| Compound | Symmetry | System | Method | Remark | Result |
|---|---|---|---|---|---|
| beta1-Cu3Al | Fm-3m | Pt substituting for Al, 1 in 8 | HISS | - | DOS near E$_F$ (about ±0.4 eV) 0.195 states/eV per atom |
| Li$_2$NiCuO$_4$ | P2/m, no. 10 | - | BLYP | - | DOS near E$_F$ (about ±0.4 eV) 0.177 states/eV per atom |
| cementite (Fe3C) | Pnma | - | r2SCAN | - | DOS near E$_F$ (about ±0.4 eV) 0.580 states/eV per atom; spin polarisation in the vicinity of the Fermi level -39.57 %; largest local magnetic moment (spin contribution) 2.532 μ_B |
| Mo$_2$WPt$_6$Cu$_3$ | Cmmm, no. 65 | - | r2SCAN+SOC | - | DOS near E$_F$ (about ±0.4 eV) 0.522 states/eV per atom |
| NiAg$_3$In$_6$ | P3m1, no. 156 | neutral In vacancy defect (next to 2 Ag, 6 In and 3 Ni), supercell of 30 atoms | r2SCAN | - | DOS near E$_F$ (about ±0.4 eV) 0.298 states/eV per atom |
| TiV$_{13}$Co$_2$ | Imma, no. 74 | middle dopant pair | HSE06 | - | DOS near E$_F$ (about ±0.4 eV) 0.831 states/eV per atom |
| MnAu5Zn2 | Pbam | neutral Mn-on-Zn antisite, 32-atom cell | LDA | - | DOS near E$_F$ (about ±0.4 eV) 0.436 states/eV per atom; spin polarisation in the vicinity of the Fermi level -28.10 %; total spin moment per cell 19.65 μ_B; largest local magnetic moment (spin contribution) 4.032 μ_B |
| Pt5S3Se5Te2 | P3m1 | - | rVV10 | - | DOS near E$_F$ (about ±0.4 eV) 0.311 states/eV per atom |
| Mg$_4$RhAu$_2$Ag | R-3m, no. 166 | Sn-on-Mg substitution (next to 3 Ag, 4 Au, 6 Mg and 1 Rh), substitution level 1/16 | HSE06 | - | DOS near E$_F$ (about ±0.4 eV) 0.249 states/eV per atom |
| La14InAl | P4/mmm | - | HSE06 | - | DOS near E$_F$ (about ±0.4 eV) 1.069 states/eV per atom |
| MnZnGa$_2$ | P4/mmm, no. 123 | Al-on-Zn substitution, substitution level 1/8 | HSE06 | - | DOS near E$_F$ (about ±0.4 eV) 0.212 states/eV per atom; total spin moment per cell 0.000 μ_B; largest local magnetic moment (spin contribution) 4.149 μ_B |
| FeCo$_2$S$_4$ | I4$_1$/amd, no. 141 | neutral S vacancy defect, supercell of 28 atoms | rMS-RPBEl | - | DOS near E$_F$ (about ±0.4 eV) 0.500 states/eV per atom; spin polarisation in the vicinity of the Fermi level -17.25 %; total spin moment per cell 11.81 μ_B; largest local magnetic moment (spin contribution) 3.122 μ_B |
| Pt$_7$Ni$_2$ | P-31m, no. 162 | Fe-on-Ni substitution, substitution level 1/6 | PBEsol | - | DOS near E$_F$ (about ±0.4 eV) 1.313 states/eV per atom; spin polarisation in the vicinity of the Fermi level -26.13 %; total spin moment per cell 12 μ_B; largest local magnetic moment (spin contribution) 3.276 μ_B |
| MnPt$_7$ | I4/mmm, no. 139 | neutral O interstitial, supercell of 32 atoms | r2SCAN | - | DOS near E$_F$ (about ±0.4 eV) 0.935 states/eV per atom; spin polarisation in the vicinity of the Fermi level -0.16 %; largest local magnetic moment (spin contribution) 4.204 μ_B |
| Zr$_{12}$Ir$_2$Te$_3$Se | P-6, no. 174 | - | r2SCAN | - | DOS near E$_F$ (about ±0.4 eV) 0.627 states/eV per atom; energy of mixing ΔE$_{mix}$ (reference states: Zr$_6$IrTe$_2$ and Zr$_6$IrSe$_2$, both in space group P-62m) 5.532 meV/atom |
| Hf$_3$Ta$_2$S$_2$Se$_8$ | P1, no. 1 | Br-on-Se substitution (site 1 of 8), substitution level 1/16 | HSE06+D3(BJ) | - | DOS near E$_F$ (about ±0.4 eV) 0.144 states/eV per atom |
| Ti$_2$V$_3$Fe | R-3m, no. 166 | Nb-on-Ti substitution, 12.5% Nb substitution | OFR2 | - | DOS near E$_F$ (about ±0.4 eV) 0.949 states/eV per atom |
| Ta3Sn | Pm-3n | - | r2SCAN+D3(BJ)-ATM+SOC | - | DOS near E$_F$ (about ±0.4 eV) 0.944 states/eV per atom |
| MgTaNi$_2$ | P4/mmm, no. 123 | Nb-on-Ta substitution, substitution level 1/8 | LDA | - | DOS near E$_F$ (about ±0.4 eV) 0.730 states/eV per atom |
| YPtPdIn | P6$_3$mc, no. 186 | neutral Pt vacancy defect, supercell of 32 atoms | PBEsol | - | DOS near E$_F$ (about ±0.4 eV) 0.532 states/eV per atom |
| Y$_2$PoTe | P4/mmm, no. 123 | - | PBEsol | - | DOS near E$_F$ (about ±0.4 eV) 0.578 states/eV per atom; energy of mixing ΔE$_{mix}$ (reference states: YPo and YTe, both in space group Fm-3m) 10.54 meV/atom |
| Zr3Ta2Ti3Si8 | Pm | - | r2SCAN | - | DOS near E$_F$ (about ±0.4 eV) 0.453 states/eV per atom |
| V$_5$RuSi$_2$ | P-4m2, no. 115 | - | AM05 | - | DOS near E$_F$ (about ±0.4 eV) 0.606 states/eV per atom |
| Ti$_2$CoIrRh$_2$ | P2/c, no. 13 | - | PBEsol | - | DOS near E$_F$ (about ±0.4 eV) 0.826 states/eV per atom; energy of mixing ΔE$_{mix}$ (reference states: TiIrRh and TiCoRh, both in space group P2/c) -10.79 meV/atom |
| Pd$_2$Ag$_2$Al | I4/mmm, no. 139 | neutral Ag vacancy defect, supercell of 25 atoms | SCAN+rVV10 | - | DOS near E$_F$ (about ±0.4 eV) 0.246 states/eV per atom |
| BaCaMgAu2 | I-4m2 | neutral Au vacancy, 25-atom cell | OFR2 | - | DOS near E$_F$ (about ±0.4 eV) 0.648 states/eV per atom |
| Nb3Te4 | P63/m | Pb substituting for Nb, 1 in 12 | r2SCAN+rVV10+SOC | - | DOS near E$_F$ (about ±0.4 eV) 0.420 states/eV per atom |
| spinel MgV2O4 | Fd-3m | Re substituting for Mg, 1 in 4 | PBEsol | not the ground state | DOS near E$_F$ (about ±0.4 eV) 0.706 states/eV per atom; spin polarisation in the vicinity of the Fermi level 58.62 %; total spin moment per cell 16.89 μ_B; largest local magnetic moment (spin contribution) 1.839 μ_B |
| LiAgCu16 | C2/m | - | r2SCAN+SOC | - | DOS near E$_F$ (about ±0.4 eV) 0.286 states/eV per atom |
| Sc$_2$GeS | R-3m, no. 166 | As-on-S substitution, substitution level 1/7 | LDA | - | DOS near E$_F$ (about ±0.4 eV) 0.352 states/eV per atom |
| SrIrGe3 | I4mm | neutral Ir vacancy, 25-atom cell | vdW-DF2 | - | DOS near E$_F$ (about ±0.4 eV) 0.381 states/eV per atom |
| VW$_2$Si$_6$ | I4/mmm, no. 139 | Nb-on-vanadium substitution, substitution level 1/4 | SCAN+rVV10 | - | DOS near E$_F$ (about ±0.4 eV) 0.234 states/eV per atom |